First-principles data

| Compound | Symmetry | Method | Calculated QP gap Eg (G₀W₀, no e–h interaction) [eV] |
|---|---|---|---|
| Sc3IrO6 | R-3, #148 | G₀W₀@r2SCAN, before the exciton | 4.11 |
| Tl2ZrTa2WO11 | P-1, #2 | G₀W₀@r2SCAN, before the exciton | 3.15 |
| C4H4BBr | P21212, #18 | G₀W₀@r2SCAN, before the exciton | 4.23 |
| wurtzite AlP | P63mc | G₀W₀@r2SCAN, before the exciton | 3.04 |
| AuS3O9F3 | P21/c | G₀W₀@r2SCAN, before the exciton | 4.86 |
| SbAs9Cl26 | P1 | G₀W₀@r2SCAN, before the exciton | 3.13 |
| AcGaN2 | P3121, #152 | G₀W₀@r2SCAN, before the exciton | 3.07 |
| CaLu2O4 | Pnma, #62 | G₀W₀@r2SCAN, before the exciton | 6.16 |
| Lu3YO6 | Ia-3, #206 | G₀W₀@r2SCAN, before the exciton | 6.05 |